formula; symmetry; method; heat of formation [eV/atom]
AgHg6AlTe8; P-42m; r2SCAN+rVV10; -0.22